Computed values

## W vacancy near the amorphous HfO2/monolayer WSe2 interface, 3.2 Å into the monolayer WSe2 from interface 1, at a site bonded to 6 Se
r2SCAN+rVV10 results
remark: one site in one model; a metastable level in HSE06; the carrier is trapped on other atoms nearby; the defect moves or rebonds away from this site; the same calculation in HSE06 missed its lab check
(+1/0) charge transition level above the VBM of monolayer WSe2: 0.42 eV
(0/-1) charge transition level above the VBM of monolayer WSe2: 0.26 eV

## Se vacancy near the amorphous Al2O3/monolayer WSe2 interface, 1.6 Å into the monolayer WSe2 from interface 1
TASK results
remark: one site in one model; one charge is only metastable; includes a wider rearrangement of the stack; the same calculation in HSE06 missed its lab check
(-1/-2) charge transition level above the VBM of monolayer WSe2: 1.87 eV